DFT results

formula & symmetry & functional & remark & formation enthalpy [eV atom⁻¹] \\
\hline
Cu$_6$Ru$_6$Nb$_3$Ir & P3m1 & GGA-PBEsol & - & -0.02 \\
MnFe$_4$ & Fmmm & rMS-RPBEl & doubtful: it includes the strain energy of another functional's geometry & 0.05 \\
LiBSe2 & I-42d & rMS-RPBEl & - & -0.55 \\
V$_3$NiPt & Cmcm & r²SCAN & - & -0.35 \\
Ir3PtAl4 & P4/mmm & GGA-PBEsol & - & -0.93 \\
Mg$_2$Hg$_8$S$_2$Te$_7$Se & Pm & GGA-PBEsol & - & -0.29 \\
InAl3Ga2Te3Se3 & Cm & optB88-vdW & doubtful: it includes the strain energy of another functional's geometry & -0.55 \\
KAlS2 & C2/c & PBEsol+D3(BJ) & - & -1.44 \\
Ta$_2$W$_3$C$_5$ & P-6m2 & r²SCAN-L & - & -0.23 \\
Zr$_4$CuGa & P4/mcc & PET-OMat-S (machine-learned potential) & - & -0.27 \\
MnAlSi & P4/nmm & HSE & doubtful: it includes the strain energy of another functional's geometry & -0.01 \\
Li14Cu2O9 & P-3 & N12 & doubtful: it includes the strain energy of another functional's geometry & -1.49 \\